DFT-LDA gives CsClF₆ (R3̄) (remark: without LO-TO splitting) an ω_max(Γ) of 601 cm^-1. rigid-ion Morse (force field) gives the strontium zinc oxide Sr₂ZnO₃ (Immm) (remark: without LO-TO splitting) an ω_max(Γ) of 597 cm^-1. r2SCAN meta-GGA gives Zr₂Ni₂Sn intermetallic (Cmmm) (+1.5% biaxial strain in the (010) plane) (remark: without LO-TO splitting) an ω_max(Γ) of 243 cm^-1. HSE06 hybrid DFT predicts that Ti₂PtPdGa₂ intermetallic (P6̄m2) (at 4 GPa) (remark: without LO-TO splitting) has an ω_max(Γ) of 305 cm^-1. r2SCAN meta-GGA predicts that NaAgHgSiTe₄ (I4̄) (remark: without LO-TO splitting) has an ω_max(Γ) of 345 cm^-1. r2SCAN meta-GGA predicts that Nb₂PtAl₃ intermetallic (Cmmm) (+2% biaxial strain in the (001) plane, other dimensions held) (remark: without LO-TO splitting) has an ω_max(Γ) of 328 cm^-1. r2SCAN meta-GGA predicts that M'-yttrium tantalate (-1.5% biaxial strain in the (010) plane, other dimensions held) (remark: without LO-TO splitting) has an ω_max(Γ) of 835 cm^-1. Experiment gives unstrained YTaO4 (M' (modified monoclinic), P2/c) a highest zone-centre phonon of 818 cm⁻¹ (powder, Raman-active modes only, Raman spectroscopy). optPBE-vdW predicts that BaMgIn₂ intermetallic (Fm3̄m) (remark: without LO-TO splitting) has an ω_max(Γ) of 116 cm^-1. PET-OMat-S (machine-learned potential) gives Ru₄CoAl₅ intermetallic (P4/mmm) (remark: without LO-TO splitting) an ω_max(Γ) of 362 cm^-1. r2SCAN meta-GGA predicts that the sodium tantalum niobium oxide Na₄Ta₃NbO₁₂ (Im3̄m) (remark: without LO-TO splitting) has an ω_max(Γ) of 950 cm^-1. r2SCAN meta-GGA predicts that Be₂Hg₄TeSe₅ (Cm) (-4.5% biaxial strain in the (001) plane, other dimensions held) (remark: without LO-TO splitting) has an ω_max(Γ) of 558 cm^-1. SevenNet-l3i5 (machine-learned potential) predicts that Ti6NbMoC4 (R3m) (remark: without LO-TO splitting) has an ω_max(Γ) of 686 cm^-1.